Computed values

Q: What does r²SCAN+rVV10 give for MgNa5SbSn [P-6m2]?
A: The mean atomic volume is 27.9 Å³/atom.

Task: estimate the DFT (r2SCAN) result for LuZnSn [P63/mmc].
Answer: mean atomic volume 22.0 Å³/atom

Q: What does DFT (r2SCAN) give for L12 Al3Yb?
A: The mean atomic volume is 18.5 Å³/atom.

Q: What does DFT (r2SCAN) give for BiFeS [P21/c]?
A: The mean atomic volume is 20.2 Å³/atom.

Task: estimate the DFT-PBEsol result for AuNb2 [P4/nmm].
Answer: mean atomic volume 17.4 Å³/atom

Q: What does DFT (r2SCAN) give for AgPt7 [Fm-3m]?
A: The mean atomic volume is 15.4 Å³/atom.

Task: estimate the DFT (r2SCAN) result for Pt3Y4 [P4/mmm].
Answer: mean atomic volume 23.7 Å³/atom

Task: estimate the DFT-PBEsol result for AlMoTi2 [Fm-3m].
Answer: mean atomic volume 15.5 Å³/atom